Hf3Si5 (P-62m, No. 189)
functional: MACE-MPA-0 (machine-learned potential)
shear modulus (VRH average): 58.82 GPa
Young's modulus E in the Hill approximation: 153.7 GPa
elastic constant C11: 176.2 GPa
elastic constant C12: 103.5 GPa
elastic constant C13: 98.85 GPa
elastic constant C33: 244.7 GPa

AlCuAu2 (P4/mmm, No. 123)
functional: PET-OMAD-S (machine-learned potential)
shear modulus (VRH average): 27.68 GPa
Young's modulus E in the Hill approximation: 77.94 GPa
elastic constant C11: 197.4 GPa
elastic constant C12: 91.49 GPa
elastic constant C13: 136.0 GPa
elastic constant C33: 148.1 GPa